We ran r2SCAN+rVV10 on PdZrF8 in P-1 and found that its formation energy is -2.7 eV/atom. We ran r2SCAN+rVV10 on Ni3CdZn4 in I-42m and found that its net magnetic moment is 0.0 μB/atom. When SrRu2SiBi2 in Cm is calculated with r2SCAN meta-GGA, the volume is 24 Å³/atom. When BaNi2SiO6 in P1 is calculated with r2SCAN+U, the largest atomic moment is 1.69 μB, the magnetisation is 0.00 T and the lead of parallel spins over the best other order is -4 meV per magnetic atom.